Computed values

PET-OMat-S (machine-learned potential) run on hexagonal CoAg2Cu [P-6m2, no. 187], -0.5% equibiaxial strain in (0001) finished: strain energy per atom = 0.523 meV per atom, average in-plane stress (tensile positive) = -1.159 GPa
MACE-MPA-0 (machine-learned potential) run on orthorhombic La2Ti2O7 [Cmc21, no. 36], applied [010]–[100] shear of +1.2% finished: strain energy per atom = 0.371 meV per atom, stress in shear = 0.761 GPa
LDA run on tetragonal SnSi2Ge3 [I-4m2, no. 119], +1.5% equibiaxial strain in (001) finished: strain energy per atom = 4.020 meV per atom, average in-plane stress (tensile positive) = 1.838 GPa
PET-OMat-S (machine-learned potential) run on NbO2 [I41/amd], +3% biaxial strain in the (001) plane, other dimensions held finished: strain energy per atom = 39.18 meV per atom, average in-plane stress (tensile positive) = 15.41 GPa
PBE run on rhombohedral CsKClI [R3m, no. 160], applied [1-100]–[0001] shear of +1.12% finished: strain energy per atom = 0.143 meV per atom, stress in shear = 0.092 GPa
PBEsol run on LiSrGaP2 [I-4m2], -2% uniaxial strain along [110] finished: strain energy per atom = 2.091 meV per atom, σ_uniaxial (tensile > 0) = -1.710 GPa
PBEsol run on monoclinic ZrRuGe2Si2 [C2, no. 5], uniaxially strained by -3% along [010], zero transverse strain finished: strain energy per atom = 9.239 meV per atom, σ_uniaxial (tensile > 0) = -7.073 GPa
LDA run on wurtzite ZnS [P63mc], +1.6% uniaxial strain along [11-20] finished: strain energy per atom = 1.337 meV per atom, σ_uniaxial (tensile > 0) = 1.407 GPa
MACE-MPA-0 (machine-learned potential) run on orthorhombic CdZn3 [Pmm2, no. 25], [010] axis strained uniaxially by +1.6% finished: strain energy per atom = 0.385 meV per atom, σ_uniaxial (tensile > 0) = 0.423 GPa
MACE-MPA-0 (machine-learned potential) run on skutterudite RhSb3, -2.4% equibiaxial strain in (001) finished: strain energy per atom = 22.02 meV per atom, average in-plane stress (tensile positive) = -6.011 GPa
PET-MAD-S 1.6+D3(BJ) (machine-learned potential) run on Ga3AlSb4 [Pmm2], +0.75% uniaxial strain along [010] finished: strain energy per atom = 0.364 meV per atom, σ_uniaxial (tensile > 0) = 0.546 GPa
EAM (force field) run on tetragonal Fe2PtNi9 [P4/mmm, no. 123], +1.5% equibiaxial strain in (100) finished: strain energy per atom = 2.469 meV per atom, average in-plane stress (tensile positive) = 2.232 GPa